According to r2SCAN meta-GGA, the orthorhombic Zr3AsN(0 0 1) surface [Cmcm] (top layer half a layer of ZrAs, then Zr) has an outer atoms move out from slab middle (Zr) of -0.15 Å and an outer atoms move out from slab middle (As) of -0.12 Å.